Calculated properties

compound	space group	method	remark	result
Mn2MoO6	C2/m	r2SCAN+U	-	maximum local moment m_max 2.81 μ_B; saturation magnetisation μ_0M_s 0.00 T; energy gain of the FM state over the most stable alternative spin configuration -15 meV per magnetic atom
Heusler Rh2MnAl	-	r2SCAN	-	maximum local moment m_max 3.88 μ_B; saturation magnetisation μ_0M_s 0.00 T; absolute spin polarisation at the Fermi level 0.00 %; energy gain of the FM state over the most stable alternative spin configuration -20.2 meV per magnetic atom
monoclinic CuInO(AsO4)	P2_1/c	r2SCAN+rVV10	-	maximum local moment m_max 0.69 μ_B; saturation magnetisation μ_0M_s 0.00 T; energy gain of the FM state over the most stable alternative spin configuration -10 meV per magnetic atom
trigonal Cr2WSe5	P312	r2SCAN+rVV10	the magnetic order is undecided	maximum local moment m_max 3.10 μ_B; saturation magnetisation μ_0M_s 0.41 T; absolute spin polarisation at the Fermi level 77 %; energy gain of the FM state over the most stable alternative spin configuration 0.0 meV per magnetic atom